First-principles data

According to DD-PBE0 on HSE06 geometries, the Mn-Si pair (Mn_Ga–Si_Ga) in GaN (gallium mononitride) (charge 0, spin 5/2, about Cs symmetry, nucleus: Ga with 4 N at 1.91 to 1.96 Å, 3.18 Å from the atom with the most spin) (remark: the isotropic part lacks core polarization) has an A_iso(⁶⁹Ga) of 8.88 MHz and a dipolar hyperfine coupling T(⁶⁹Ga) (A∥ = A_iso + 2T) of 0.64 MHz.